| crystal | symmetry | system | theory | remark | substitution energy [eV] |
|---|---|---|---|---|---|
| AgPd2Y4 | R-3m, no. 166 | cadmium atom occupying a palladium lattice site, substitution level 1/8 | PBEsol | - | 1.13 |
| A15 Cr3Ir | - | aluminum atom occupying an iridium lattice site, substitution level 1/8 | PET-OMat-S (machine-learned potential) | - | 0.11 |
| Ru3Ti4W | P4/mmm, no. 123 | manganese atom occupying a titanium lattice site (8-fold site), substitution level 1/16 | PBEsol | - | 1.98 |
| Ag2In2Se3Te | C2, no. 5 | zinc atom occupying an indium lattice site, substitution level 1/8 | PET-OMat-S (machine-learned potential) | - | 0.25 |
| SnGe4Se2Te3 | R3m | Sb substituting for Se (site 1 of 2), 1 in 8 | r²SCAN | - | 0.75 |
| Al | P31m, no. 157 | substitutional lead impurity (site 1 of 4), substitution level 1/54 | PBEsol | - | 1.42 |
| Ti2MoC3 | Pnma | Ta substituting for Ti (site 1 of 2), 1 in 16 | PBEsol | - | 0.59 |
| Bi2GeTe4 | R-3m, no. 166 | gold atom occupying a germanium lattice site, substitution level 1/4 | PET-OMat-S (machine-learned potential) | doubtful: it includes the strain energy of another functional's geometry | 0.55 |
| CdHgSSe | Pm, no. 6 | bismuth atom occupying a cadmium lattice site (site 1 of 2), substitution level 1/8 | PET-OMat-S (machine-learned potential) | - | 1.20 |
| BCsF4 | Pnma, no. 62 | rubidium atom occupying a cesium lattice site, substitution level 1/4 | LDA | doubtful: it includes the strain energy of another functional's geometry | 0.10 |
| Cd2HgMgSe4 | I-42m, no. 121 | bismuth atom occupying a magnesium lattice site, substitution level 1/4 | r²SCAN | - | 3.69 |
| Sn2Ge4Te7 | R-3m | In substituting for Ge (site 2 of 2), 1 in 16 | rVV10 | - | -0.37 |
| C2Hf3Zr | R-3m, no. 166 | niobium atom occupying a hafnium lattice site, substitution level 1/12 | r²SCAN | - | 0.43 |
| Sb2SiZr6 | P31m, no. 157 | tantalum atom occupying a zirconium lattice site (12-fold site), substitution level 1/18 | r²SCAN+SOC | doubtful: it includes the strain energy of another functional's geometry | 0.96 |
| NbPd6Sc | P4/mmm, no. 123 | nickel atom occupying a palladium lattice site (next to 4 Nb and 8 Pd), substitution level 1/24 | HSE06 | - | 0.61 |
| Ba2SnTe3 | P-1 | I substituting for Te (5-fold site), 1 in 18 | MACE-MPA-0 (machine-learned potential) | - | -0.48 |
| B5In2N7 | Cm, no. 8 | gallium atom occupying a boron lattice site (site 4 of 5), substitution level 1/15 | HSE06 | doubtful: it includes the strain energy of another functional's geometry | 1.28 |
| IrSi2Y2 | C2/m, no. 12 | silver atom occupying an iridium lattice site, substitution level 1/6 | r²SCAN+rVV10 | - | 1.90 |
| Nb7Ta2 | C2/m, no. 12 | hafnium atom occupying a niobium lattice site (site 1 of 4), substitution level 1/28 | r²SCAN+rVV10 | doubtful: it includes the strain energy of another functional's geometry | 0.23 |
| CsGdMnSe3 | Cmcm | I substituting for Se (next to 2 Mn), 1 in 18 | r²SCAN | not the ground state | 1.56 |
| AlRu4TaTi2 | R3m, no. 160 | scandium atom occupying a tantalum lattice site, substitution level 1/4 | PET-OMat-S (machine-learned potential) | - | -0.06 |
| HfPtS8Sn2 | P3m1, no. 156 | selenium atom occupying a sulfur lattice site (site 6 of 8), substitution level 1/24 | r²SCAN | doubtful: it includes the strain energy of another functional's geometry | 0.19 |
| Cl4OW | I4, no. 79 | tantalum atom occupying a tungsten lattice site, substitution level 1/5 | r²SCAN+rVV10 | - | -0.97 |
| In2LaMg6 | P4/mmm, no. 123 | cadmium atom occupying an indium lattice site, substitution level 1/8 | r²SCAN | - | 0.31 |
| ClHgI2 | P1, no. 1 | selenium atom occupying an iodine lattice site (site 3 of 4), substitution level 1/16 | r²SCAN+D3(BJ) | - | 1.41 |
| AlO4W | C2/m, no. 12 | tantalum atom occupying an aluminum lattice site, substitution level 1/6 | BLYP | doubtful: it includes the strain energy of another functional's geometry | 1.41 |
| L10 NiFe | P4/mmm | Ag substituting for Fe, 1 in 16 | r²SCAN+rVV10 | doubtful: it includes the strain energy of another functional's geometry | 1.44 |
| Se3Te3TiZr2 | P3m1, no. 156 | arsenic atom occupying a selenium lattice site (site 3 of 3), substitution level 1/12 | r²SCAN+D3(BJ) | - | 1.87 |
| L10 IrNb | - | rhenium atom occupying an iridium lattice site, substitution level 1/16 | r²SCAN-L | doubtful: it includes the strain energy of another functional's geometry | 1.54 |
| NiAs-type ScTe | P63/mmc | Bi substituting for Sc, 1 in 18 | BEEF-vdW | - | 3.37 |
| K2CaSnO4 | P2/m | S substituting for O (next to 1 Ca and 2 Sn), 1 in 16 | BLYP | doubtful: it includes the strain energy of another functional's geometry | 2.48 |
| β-GaN | - | chlorine atom occupying a nitrogen lattice site, substitution level 1/16 | r²SCAN+D4 | doubtful | 4.94 |